{"compound": "Al2W3O12", "space_group": "Pbcn", "method": "hybrid DFT (HSE06)", "computed least direct gap [eV]": 6.25, "density [g/cm³]": 5.00, "energy above competing phases [meV/atom]": -11, "measured": "density = 5080 kg/m³"}
{"compound": "Cs2YMn(CN)6", "space_group": "Fm-3m", "method": "DFT (r2SCAN)", "computed least direct gap [eV]": 3.00}
{"compound": "MnInO3", "space_group": "R3", "method": "r2SCAN+U", "computed least direct gap [eV]": 0.54}
{"compound": "orthorhombic AgPaSe₃", "space_group": "Cmcm", "method": "hybrid DFT (HSE06)", "computed least direct gap [eV]": 0.74}
{"compound": "Lu2GeMoO8", "space_group": "I-4", "method": "DFT (r2SCAN)", "computed least direct gap [eV]": 2.83}
{"compound": "rhombohedral SrTiF₆ (strontium hexafluorotitanate)", "space_group": "R-3", "method": "PBE0", "computed least direct gap [eV]": 7.62, "density [g/cm³]": 3.93, "energy above competing phases [meV/atom]": 44}
{"compound": "cubic BaSrAuBi", "space_group": "F-43m", "method": "hybrid DFT (HSE06)", "computed least direct gap [eV]": 1.16}
{"compound": "LiAs2F7", "space_group": "Cm", "method": "hybrid DFT (HSE06)", "computed least direct gap [eV]": 6.87}
{"compound": "cubic Sr₂ScAsO₆", "space_group": "Fm-3m", "method": "hybrid DFT (HSE06)", "computed least direct gap [eV]": 5.44, "density [g/cm³]": 5.49, "energy above competing phases [meV/atom]": 40}
{"compound": "tetragonal Be₅Ga₄B₆S₂₀", "space_group": "I-4", "method": "HSEsol", "computed least direct gap [eV]": 3.17, "density [g/cm³]": 3.16, "energy above competing phases [meV/atom]": 36}
{"compound": "triclinic Ba₅Al₁₆S₂₉", "space_group": "P1", "method": "HSEsol", "computed least direct gap [eV]": 3.22, "density [g/cm³]": 2.95, "energy above competing phases [meV/atom]": 69}
{"compound": "tetragonal NaAcS₂", "space_group": "I4₁/amd", "method": "HSEsol", "computed least direct gap [eV]": 3.58, "density [g/cm³]": 4.82, "energy above competing phases [meV/atom]": -12}
{"compound": "rhombohedral Co₂(CN₂)₃", "space_group": "R-3c", "method": "DFT (r2SCAN)", "computed least direct gap [eV]": 1.44}
{"compound": "GeSb2O6", "space_group": "P312", "method": "hybrid DFT (HSE06)", "computed least direct gap [eV]": 3.25}
{"compound": "Li2(OH)Cl", "space_group": "P4mm", "method": "r2SCAN+D4", "computed least direct gap [eV]": 6.21}
{"compound": "CsTlOF2", "space_group": "C2/m", "method": "hybrid DFT (HSE06)", "computed least direct gap [eV]": 4.36, "density [g/cm³]": 5.31}
{"compound": "Cs2FeInF6", "space_group": "Fm-3m", "method": "r2SCAN+U", "computed least direct gap [eV]": 1.96}
{"compound": "trigonal Li₆O(O₂)₂", "space_group": "P31m", "method": "hybrid DFT (HSE06)", "computed least direct gap [eV]": 4.83}
{"compound": "orthorhombic LiV₂Br₆", "space_group": "Fdd2", "method": "r2SCAN+U", "computed least direct gap [eV]": 0.35}
{"compound": "Li3PSe4", "space_group": "I-42m", "method": "HSEsol", "computed least direct gap [eV]": 2.98, "density [g/cm³]": 3.42, "energy above competing phases [meV/atom]": 25}
{"compound": "orthorhombic Cs₂CrO₄ (cesium chromate)", "space_group": "Cmc2₁", "method": "DFT (r2SCAN)", "computed least direct gap [eV]": 3.46}
{"compound": "cubic Na₂Te (sodium telluride)", "space_group": "Fm-3m", "method": "hybrid DFT (HSE06)", "computed least direct gap [eV]": 2.93, "computed band gap with spin-orbit coupling [eV]": 2.67}
{"compound": "monoclinic KCr₃Se₃S₂", "space_group": "C2/m", "method": "DFT-PBE", "computed least direct gap [eV]": 0.44}
{"compound": "ilmenite-type lithium tantalate", "method": "hybrid DFT (HSE06)", "computed least direct gap [eV]": 6.12, "measured": "LiTaO3 (R3c): smallest direct gap = 4.9 eV (298 K)"}
{"compound": "cubic NaScO₂", "space_group": "Fd-3m", "method": "hybrid DFT (HSE06)", "computed least direct gap [eV]": 5.38, "density [g/cm³]": 3.61, "energy above competing phases [meV/atom]": 16}
{"compound": "tetragonal SCl₆ (sulfur hexachloride)", "space_group": "I-4", "method": "r2SCAN+D4", "computed least direct gap [eV]": 2.43}
{"compound": "monoclinic Na₂GeSi", "space_group": "C2/c", "method": "hybrid DFT (HSE06)", "computed least direct gap [eV]": 1.46}
{"compound": "rhombohedral Cu₃NbTe₃S", "space_group": "R3m", "method": "hybrid DFT (HSE06)", "computed least direct gap [eV]": 2.15}
{"compound": "triclinic AsClF₆", "space_group": "P1", "method": "r2SCAN+D4", "computed least direct gap [eV]": 3.14}
{"compound": "orthorhombic Mg₂PdO₄", "space_group": "Imma", "method": "hybrid DFT (HSE06)", "computed least direct gap [eV]": 2.53}
{"compound": "monoclinic Sr₂RhNbO₆", "space_group": "P2₁/m", "method": "hybrid DFT (HSE06)", "computed least direct gap [eV]": 2.30}
{"compound": "orthorhombic K₂Cu₃F₁₁", "space_group": "Immm", "method": "DFT (r2SCAN)", "computed least direct gap [eV]": 1.05}